| formula | symmetry | system | functional | remark | result | lab value |
|---|---|---|---|---|---|---|
| ilmenite-type sodium metaniobate | R-3 | - | r²SCAN | - | ε(0) 14.1 | NaNbO3 (Pbcm): static permittivity = 260 (298 K, at 1 kHz) |
| BaMoRuAs2 | I-4m2 | - | r²SCAN | doubtful | electron-phonon resistivity at 300 K 148.2 μΩ-cm | - |
| Zn3V2Nb | C2/m | lattice fixed to that of NbV2Al3 | r²SCAN | without LO-TO splitting | maximum zone-center phonon frequency (no LO-TO splitting) 256 cm^-1 | - |
| Ga2InN3 | I-4m2 | +3% [001] uniaxial strain | GFN1-xTB (tight binding) | - | V/N 14.3 Å3/atom | - |